First-principles data

PBEsol gives a (001)-oriented slab of PdAl (about 7 Å thick, with Hf for the outermost Al) a D(E) averaged from about 0.2 eV below to about 0.2 eV above EF of 0.468 states/eV per atom.
LDA predicts that KYAl8 (No. 12) has a D(E) averaged from about 0.2 eV below to about 0.2 eV above EF of 0.290 states/eV per atom.
SCAN predicts that PtCu2 (No. 11) has a D(E) averaged from about 0.2 eV below to about 0.2 eV above EF of 0.425 states/eV per atom.
WC predicts that a (0001)-oriented slab of titanium (about 12 Å thick, with Ta for the outermost Ti) has a D(E) averaged from about 0.2 eV below to about 0.2 eV above EF of 1.622 states/eV per atom.
r2SCAN predicts that the (100) facet of AlCu (No. 12) (7.6 Å film) has a D(E) averaged from about 0.2 eV below to about 0.2 eV above EF of 0.415 states/eV per atom.
LDA gives the (0001) facet of A7 elemental antimony (11.0 Å film) (remark: doubtful) a D(E) averaged from about 0.2 eV below to about 0.2 eV above EF of 0.065 states/eV per atom.
PW91 gives the (100) facet of BaRh2AsP (No. 107) (7.9 Å film) a D(E) averaged from about 0.2 eV below to about 0.2 eV above EF of 0.340 states/eV per atom.
PBE predicts that the (001) surface of GaAl2 (Immm) (8.7 Å film) has a D(E) averaged from about 0.2 eV below to about 0.2 eV above EF of 0.456 states/eV per atom.
r2SCAN predicts that the (100) facet of Hf3CN2 (No. 12) (4.9 Å film) has a D(E) averaged from about 0.2 eV below to about 0.2 eV above EF of 0.586 states/eV per atom.
LDA predicts that a (001)-oriented slab of nickel monohydride (about 9 Å thick, with Co for the outermost Ni) has a D(E) averaged from about 0.2 eV below to about 0.2 eV above EF of 0.836 states/eV per atom, a spin polarization near the Fermi level of -65.67 % and a maximum local spin moment of 1.270 Bohr magnetons.
PBEsol gives the (100) surface of D022 ZrAl3 (I4/mmm) (5.9 Å film) a D(E) averaged from about 0.2 eV below to about 0.2 eV above EF of 0.694 states/eV per atom.
PBEsol predicts that a (111) film of Fe (about 12 Å thick, with Mn for the outermost Fe) (remark: doubtful) has a D(E) averaged from about 0.2 eV below to about 0.2 eV above EF of 1.368 states/eV per atom.